Simulation summary

r2SCAN meta-GGA predicts that Lu3Au3Sb4 (No. 220) has an average net Bader charge per Lu atom of 1.77 e, an average net Bader charge per Au atom of -1.25 e and an average net Bader charge per Sb atom of -0.39 e.
r²SCAN+rVV10 gives KTlAl2Br8 (R-3) an average net Bader charge per K atom of 0.87 e, an average net Bader charge per Tl atom of 0.78 e, an average net Bader charge per Al atom of 2.36 e and an average net Bader charge per Br atom of -0.80 e.
r²SCAN+rVV10 gives ZnGaAlTe4 (No. 82) an average net Bader charge per Zn atom of 0.58 e, an average net Bader charge per Ga atom of 0.70 e, an average net Bader charge per Al atom of 1.98 e and an average net Bader charge per Te atom of -0.81 e.
r2SCAN meta-GGA gives FeHC5O4 (No. 12) an average net Bader charge per Fe atom of 1.61 e, an average net Bader charge per H atom of 0.11 e, an average net Bader charge per C atom of 0.68 e and an average net Bader charge per O atom of -1.27 e.